First-principles data

Calculations on Y2Sn3Si2 (space group C2/m) with PET-OMat-S (machine-learned potential) yield a shear modulus (Hill average) of 18.30 GPa, a Young's modulus (Hill average) of 49.64 GPa, a Poisson's ratio (Hill average) of 0.356, a longitudinal speed of sound in a polycrystal of 3.713 km/s, a transverse speed of sound in a polycrystal of 1.756 km/s and an elastic Debye temperature of 205.2 K.

Calculations on monoclinic CoCu$_{5}$ (space group #10) with EAM (force field) yield a shear modulus (Hill average) of 52.46 GPa, a Young's modulus (Hill average) of 139.2 GPa, a Poisson's ratio (Hill average) of 0.326, a longitudinal speed of sound in a polycrystal of 4.781 km/s, a transverse speed of sound in a polycrystal of 2.428 km/s and an elastic Debye temperature of 356.7 K.

With LDA, we obtain for LiAlSe2 (space group Aem2, orthorhombic) an electron effective mass of 0.30 m_e.

Calculations on CdGeZn2O4 (space group P2/m) (on the lattice of CdSnZn2O4) with HSE06 yield a calculated band gap of 1.7 eV.

With PET-OMat-S+D3(BJ) (machine-learned potential), we obtain for Mg2Hg3Te5 (space group I-4m2) (remark: without LO-TO splitting) a highest zone-center phonon of 272 cm-1.

With r2SCAN+rVV10+SOC, we obtain for C6H18F2N2Pd (space group C2/m) a calculated band gap of 2.6 eV.

With PET-MAD-S 1.6+D3(BJ) (machine-learned potential), we obtain for Cs2NaGaBr6 (space group Fm-3m) a volume of 32 Å³/atom.

Calculations on scheelite SrWO4 (space group I41/a) (-2.4% biaxial strain in the (110) plane) with HSE06 yield a volume of 14 Å³/atom.

With PBEsol, we obtain for orthorhombic ordered Hf$_{0.75}$Ti$_{0.25}$O$_{2}$ (space group #65) (same cell size and shape as Hf$_{3}$ZrO$_{8}$) (remark: doubtful) a hole mass (harmonic mean over directions) of 0.687 m_e.

With r2SCAN, we obtain for Be2Zn5S7 (space group R3m) (+3% biaxial strain in the (0001) plane) a volume of 19 Å³/atom.

Calculations on hexagonal Ti$_{4}$GaSn (space group #187) ((0001)-plane biaxial strain: +0.5%) with r2SCAN yield a density of states within about 0.2 eV of the Fermi level of 0.923 states/eV per atom, an energy relative to the unstrained cell of 0.671 meV/atom and a mean in-plane stress, positive in tension of 1.523 GPa.

Calculations on orthorhombic NiCo$_{3}$Si$_{8}$ (space group #65) ((001)-plane biaxial strain: -2.4%) with LDA yield a volume of 12 Å³/atom.

Calculations on monoclinic RuNiCo$_{4}$ (space group #12) with SevenNet-l3i5 (machine-learned potential) yield a bulk modulus of 197 GPa.

Calculations on hexagonal Lu$_{6}$PdIn$_{2}$ (space group #189) with HSE06 yield a calculated band gap of 0.0 eV.

Calculations on SbAlAs2 (space group P3m1) with TASK yield a hole mass (harmonic mean over directions) of 0.259 m_e.

With PET-OMat-S (machine-learned potential), we obtain for orthorhombic ordered Hf$_{0.5}$ZrTi$_{0.5}$N (space group #38) a formation energy of -1.3 eV/atom.